Simulation summary

harmonic transition-state theory on r²SCAN+rVV10//rev-vdW-DF2 run on elementary step SiCl2F2* + * → SiCl2F* + F* on NiSi2(111) with Si termination (remark: the same calculation in rev-vdW-DF2 missed its lab check on barriers; DFT didn't follow the whole path) finished: lg(k_fwd/s⁻¹) at 200 °C = 0.7, lg(k_fwd/s⁻¹) at 300 °C = 2.7, lg(k_fwd/s⁻¹) at 400 °C = 4.1, log10 k_b (s⁻¹ per site, unit coverages) at 300 °C = -4.1, log10 of the reactive sticking probability at 300 °C = -10.7
harmonic transition-state theory on optB88-vdW//rev-vdW-DF2 run on H2O(a) → OH(a) + H(a) on the Mo(110) facet (remark: the same calculation in rev-vdW-DF2 missed its lab check on barriers) finished: lg(k_fwd/s⁻¹) at 200 °C = 9.5, lg(k_fwd/s⁻¹) at 300 °C = 10.0, lg(k_fwd/s⁻¹) at 400 °C = 10.3, log10 k_b (s⁻¹ per site, unit coverages) at 300 °C = -2.3, log10 of the reactive sticking probability at 300 °C = -0.1
harmonic transition-state theory on RPBE//rev-vdW-DF2 run on decomposition of surface-bound CH2OH to surface-bound CH2 and OH on aluminum-terminated Al3Ti(110) finished: lg(k_fwd/s⁻¹) at 200 °C = 5.4, lg(k_fwd/s⁻¹) at 300 °C = 6.7, lg(k_fwd/s⁻¹) at 400 °C = 7.6, log10 k_b (s⁻¹ per site, unit coverages) at 300 °C = -5.1
harmonic transition-state theory on r²SCAN+rVV10//rev-vdW-DF2 run on reaction H2* + Cl* → HCl* + H* on Si-terminated hexagonal MoSi2(10-11) (remark: the same calculation in rev-vdW-DF2 missed its lab check on barriers; the surface itself rearranges) finished: log10 of the forward rate constant in s⁻¹ at 200 °C, per site at unit coverages = -1.9, log10 of the forward rate constant in s⁻¹ at 300 °C, per site at unit coverages = 0.0, log10 of the forward rate constant in s⁻¹ at 400 °C, per site at unit coverages = 1.3, log10 k_b (s⁻¹ per site, unit coverages) at 300 °C = 7.8
harmonic transition-state theory on r²SCAN+rVV10//rev-vdW-DF2 run on cleavage of CH2N(C)CHC* into CH2NC* and CHC* on δ-Ni2Si(100) terminated by Ni (axis convention b < a < c) (remark: the same calculation in rev-vdW-DF2 missed its lab check on barriers) finished: lg(k_fwd/s⁻¹) at 200 °C = 7.5, lg(k_fwd/s⁻¹) at 300 °C = 8.6, lg(k_fwd/s⁻¹) at 400 °C = 9.3, log10 k_b (s⁻¹ per site, unit coverages) at 300 °C = -0.2
harmonic transition-state theory on RPBE//rev-vdW-DF2 run on elementary step *NH → *H + *N on the Al/Sc-terminated (111) surface of Al3Sc finished: lg(k_fwd/s⁻¹) at 200 °C = -4.3, lg(k_fwd/s⁻¹) at 300 °C = -1.3, lg(k_fwd/s⁻¹) at 400 °C = 0.9, log10 k_b (s⁻¹ per site, unit coverages) at 300 °C = 2.3
harmonic transition-state theory on rev-vdW-DF2 run on CH3C(C)CHC(C)CH2* + O* -> CH3C(C)CHC(C)CH* + OH* on Ru (0001) (remark: this method missed its lab check on barriers) finished: log10 of the forward rate constant in s⁻¹ at 200 °C, per site at unit coverages = -4.4, log10 of the forward rate constant in s⁻¹ at 300 °C, per site at unit coverages = -1.3, log10 of the forward rate constant in s⁻¹ at 400 °C, per site at unit coverages = 0.9, log10 k_b (s⁻¹ per site, unit coverages) at 300 °C = 6.1
harmonic transition-state theory on RPBE//rev-vdW-DF2 run on the reaction CH3C(C)CH2* → CH3C(C)CH* + H* on Rh(111) finished: lg(k_fwd/s⁻¹) at 200 °C = 7.9, lg(k_fwd/s⁻¹) at 300 °C = 8.8, lg(k_fwd/s⁻¹) at 400 °C = 9.5, log10 k_b (s⁻¹ per site, unit coverages) at 300 °C = 8.2
harmonic transition-state theory on rev-vdW-DF2 run on NiSi(010) surface step SiHI(ad) → SiH(ad) + I(ad) (Ni/Si-terminated, cell edges b < a < c) (remark: this method missed its lab check on barriers) finished: lg(k_fwd/s⁻¹) at 200 °C = 11.0, lg(k_fwd/s⁻¹) at 300 °C = 11.3, lg(k_fwd/s⁻¹) at 400 °C = 11.5, log10 k_b (s⁻¹ per site, unit coverages) at 300 °C = 8.1
harmonic transition-state theory on RPBE//rev-vdW-DF2 run on CH2CH* → CH2* + CH* on the Si-terminated TiSi(210) surface (b < c < a) finished: lg(k_fwd/s⁻¹) at 200 °C = -2.7, lg(k_fwd/s⁻¹) at 300 °C = 0.1, lg(k_fwd/s⁻¹) at 400 °C = 2.0, log10 k_b (s⁻¹ per site, unit coverages) at 300 °C = 1.4
harmonic transition-state theory on r²SCAN+rVV10//rev-vdW-DF2 run on reaction step Ta(NH)Br3(ad) → Ta(HBr)NBr2(ad) over ε-TaN(10-11) with nitrogen termination (remark: the same calculation in rev-vdW-DF2 missed its lab check on barriers; only an estimate, as no saddle converged) finished: lg(k_fwd/s⁻¹) at 200 °C = -9.6, lg(k_fwd/s⁻¹) at 300 °C = -5.6, lg(k_fwd/s⁻¹) at 400 °C = -2.8, decadic logarithm of the backward rate coefficient in s⁻¹ at 300 °C = 8.0
harmonic transition-state theory on optB88-vdW//rev-vdW-DF2 run on reaction Ti(CH3CH(CH2)CH3)(N(CH3)2)2Cl* → Ti(N(CH3)2)2Cl* + CH3CH(CH2)CH3* on Al-terminated γ-TiAl(110) (remark: the same calculation in rev-vdW-DF2 missed its lab check on barriers; the program warned about an electronic state) finished: lg(k_fwd/s⁻¹) at 200 °C = 8.7, lg(k_fwd/s⁻¹) at 300 °C = 9.6, lg(k_fwd/s⁻¹) at 400 °C = 10.2, log10 k_b (s⁻¹ per site, unit coverages) at 300 °C = 4.2
harmonic transition-state theory on RPBE//rev-vdW-DF2 run on Rh(CH3)Cl2* dissociation into RhCl2* and CH3* on the Al/Rh-terminated RhAl(110) surface finished: lg(k_fwd/s⁻¹) at 200 °C = 3.5, lg(k_fwd/s⁻¹) at 300 °C = 5.0, lg(k_fwd/s⁻¹) at 400 °C = 6.1, log10 k_b (s⁻¹ per site, unit coverages) at 300 °C = 4.0
harmonic transition-state theory on rev-vdW-DF2 run on reaction BC* → B* + C* on Al/Ir-terminated IrAl(110) (remark: this method missed its lab check on barriers) finished: lg(k_fwd/s⁻¹) at 200 °C = -0.1, lg(k_fwd/s⁻¹) at 300 °C = 2.3, lg(k_fwd/s⁻¹) at 400 °C = 3.9, log10 k_b (s⁻¹ per site, unit coverages) at 300 °C = 3.7
harmonic transition-state theory on RPBE//rev-vdW-DF2 run on reaction Al(C2H5)(EtCp)* → Al(EtCp)* + C2H5* on Al/Co-terminated CoAl(110) (remark: the program warned about an electronic state) finished: lg(k_fwd/s⁻¹) at 200 °C = -4.3, lg(k_fwd/s⁻¹) at 300 °C = -1.5, lg(k_fwd/s⁻¹) at 400 °C = 0.4
harmonic transition-state theory on RPBE//rev-vdW-DF2 run on H abstraction from adsorbed cyclo[CH2CH2CH2CH2CH] giving adsorbed cyclo[CH2CH2CH2CHCH] and adsorbed H on Al-terminated θ-CuAl2(001) finished: lg(k_fwd/s⁻¹) at 200 °C = 2.5, lg(k_fwd/s⁻¹) at 300 °C = 4.3, lg(k_fwd/s⁻¹) at 400 °C = 5.6, log10 k_b (s⁻¹ per site, unit coverages) at 300 °C = 6.5
harmonic transition-state theory on RPBE//rev-vdW-DF2 run on reaction AlH3(N(CH3)3)* → AlH2(N(CH3)3)* + H* on Ir(111) precovered with 11.6 F per nm², A = 1.03 nm² (remark: it may split as it lands; the saddle has no imaginary mode on a rigid slab; may be too fast, as any rise to the separated fragments isn't counted) finished: lg(k_fwd/s⁻¹) at 200 °C = 10.7, lg(k_fwd/s⁻¹) at 300 °C = 10.9, lg(k_fwd/s⁻¹) at 400 °C = 11.1
harmonic transition-state theory on optB88-vdW//rev-vdW-DF2 run on the reaction Ta((CH3)3CN)(N(CH3)2)3* → Ta((CH3)3CN)(CH3NCH2)(N(CH3)2)2* + H* on Si-terminated TaSi2(10-12) (remark: the same calculation in rev-vdW-DF2 missed its lab check on barriers) finished: lg(k_fwd/s⁻¹) at 200 °C = 0.1, lg(k_fwd/s⁻¹) at 300 °C = 2.3, lg(k_fwd/s⁻¹) at 400 °C = 3.8, log10 k_b (s⁻¹ per site, unit coverages) at 300 °C = 0.2, log10 of the reactive sticking probability at 300 °C = -0.2
harmonic transition-state theory on rev-vdW-DF2 run on dissociation of adsorbed C2H2 into adsorbed CHC and H on the Si/Ti-terminated Ti5Si3(0001) surface (remark: this method missed its lab check on barriers; the program warned about an electronic state; the barrier may be too low, as DFT didn't follow the whole path) finished: lg(k_fwd/s⁻¹) at 200 °C = 3.1, lg(k_fwd/s⁻¹) at 300 °C = 4.8, lg(k_fwd/s⁻¹) at 400 °C = 6.1, log10 k_b (s⁻¹ per site, unit coverages) at 300 °C = -1.2, log10 of the reactive sticking probability at 300 °C = 0.0
harmonic transition-state theory on RPBE//rev-vdW-DF2 run on fragmentation of surface-bound MoO(NH3)Cl into surface-bound MoOCl and NH3 on the (001) face of beta-Mo2N terminated by molybdenum and nitrogen finished: lg(k_fwd/s⁻¹) at 200 °C = 6.9, lg(k_fwd/s⁻¹) at 300 °C = 8.0, lg(k_fwd/s⁻¹) at 400 °C = 8.7
harmonic transition-state theory on optB88-vdW//rev-vdW-DF2 run on the reaction AlBr3* → AlBr2* + Br* on W(110) (remark: the same calculation in rev-vdW-DF2 missed its lab check on barriers; a pose with a barely broken bond is lower) finished: lg(k_fwd/s⁻¹) at 200 °C = 12.3, lg(k_fwd/s⁻¹) at 300 °C = 12.3, lg(k_fwd/s⁻¹) at 400 °C = 12.3
harmonic transition-state theory on RPBE//rev-vdW-DF2 run on elementary step Ta(CH3)3Cl* + * → Ta(CH3)3* + Cl* on Al3Ta(110) with Al termination finished: lg(k_fwd/s⁻¹) at 200 °C = 8.9, lg(k_fwd/s⁻¹) at 300 °C = 9.6, lg(k_fwd/s⁻¹) at 400 °C = 10.2, log10 k_b (s⁻¹ per site, unit coverages) at 300 °C = 9.5
harmonic transition-state theory on optB88-vdW//rev-vdW-DF2 run on BC* → B* + C* on RuAl(100) (Al-terminated) (remark: the same calculation in rev-vdW-DF2 missed its lab check on barriers) finished: lg(k_fwd/s⁻¹) at 200 °C = -10.0, lg(k_fwd/s⁻¹) at 300 °C = -6.0, lg(k_fwd/s⁻¹) at 400 °C = -3.2, log10 k_b (s⁻¹ per site, unit coverages) at 300 °C = 7.0
harmonic transition-state theory on optB88-vdW//rev-vdW-DF2 run on CH3CH(ads) → CH3C(ads) + H(ads) on Si-terminated C54-phase TiSi2(111) (remark: the same calculation in rev-vdW-DF2 missed its lab check on barriers) finished: lg(k_fwd/s⁻¹) at 200 °C = 7.6, lg(k_fwd/s⁻¹) at 300 °C = 8.6, lg(k_fwd/s⁻¹) at 400 °C = 9.3, log10 k_b (s⁻¹ per site, unit coverages) at 300 °C = 8.5
harmonic transition-state theory on rev-vdW-DF2 run on dissociation of adsorbed SiH2F2 into adsorbed SiH2F and F on the Co/Si-terminated CoSi(100) surface (remark: this method missed its lab check on barriers; it probably has a faster way to split) finished: lg(k_fwd/s⁻¹) at 200 °C = 7.3, lg(k_fwd/s⁻¹) at 300 °C = 8.2, lg(k_fwd/s⁻¹) at 400 °C = 8.8, log10 k_b (s⁻¹ per site, unit coverages) at 300 °C = 9.5, log10 of the reactive sticking probability at 300 °C = 0.0
harmonic transition-state theory on optB88-vdW//rev-vdW-DF2 run on reaction Ni(CH3N(CH3)CH2C(CH3)O)(dmap)* → Ni(dmap)* + CH3N(CH3)CH2C(CH3)O* on Al/Ni-terminated NiAl(110), dmap: 1-dimethylamino-2-propoxide (remark: the same calculation in rev-vdW-DF2 missed its lab check on barriers; close to its periodic image, so may depend on the cell's size; no saddle was found on the path) finished: lg(k_fwd/s⁻¹) at 200 °C = 10.5, lg(k_fwd/s⁻¹) at 300 °C = 11.1, lg(k_fwd/s⁻¹) at 400 °C = 11.6, log10 k_b (s⁻¹ per site, unit coverages) at 300 °C = 8.6
harmonic transition-state theory on rev-vdW-DF2 run on the reaction IrCp(CO)2* + H* → Ir(CO)2* + CpH* on Si-terminated IrSi(011) (axes b < a < c) (remark: this method missed its lab check on barriers; the saddle is only one stage's, and another may be higher; DFT didn't follow the whole path; an earlier saddle may be higher) finished: log10 of the forward rate constant in s⁻¹ at 200 °C, per site at unit coverages = 0.2, log10 of the forward rate constant in s⁻¹ at 300 °C, per site at unit coverages = 2.4, log10 of the forward rate constant in s⁻¹ at 400 °C, per site at unit coverages = 3.9, log10 k_b (s⁻¹ per site, unit coverages) at 300 °C = -9.2